{"compound": "Ga3Bi", "space_group": "P63/mmc", "system": "(0001) surface, 11.5 Å film", "method": "GGA-PBEsol", "surface formation energy [J m-2]": 0.53}
{"compound": "SrAg₂Al₂ (100)", "space_group": "I4/mmm", "system": "film 4.3 angstroms in thickness", "method": "rev-vdW-DF2", "remark": "doubtful: it includes the strain energy of another functional's geometry", "surface formation energy [J m-2]": 1.01}
{"compound": "La₃NPBi (010)", "space_group": "P2₁/m", "system": "film 8.6 angstroms in thickness", "method": "r²SCAN", "surface formation energy [J m-2]": 0.93}
{"compound": "Ti₃Ge₂ (100)", "space_group": "P4/mbm", "system": "film 6.7 angstroms in thickness", "method": "r²SCAN", "surface formation energy [J m-2]": 2.38}
{"compound": "Pt2Au3Ag2", "space_group": "C2/m", "system": "(100) surface, 9.5 Å film", "method": "GGA-PBEsol", "surface formation energy [J m-2]": 1.48}
{"compound": "Ca₂AlTaO₆ (010)", "space_group": "P2₁/c", "system": "film 5.4 angstroms in thickness", "method": "r²SCAN+rVV10", "surface formation energy [J m-2]": 1.57}
{"compound": "GaBAs₂ (11-20)", "space_group": "P3m1", "system": "film 11.0 angstroms in thickness", "method": "PBEsol+D3(BJ)", "remark": "doubtful: it includes the strain energy of another functional's geometry", "surface formation energy [J m-2]": 0.74}
{"compound": "MoIr (110)", "space_group": "P4/mmm", "system": "film 3.9 angstroms in thickness", "method": "r²SCAN", "surface formation energy [J m-2]": 3.18}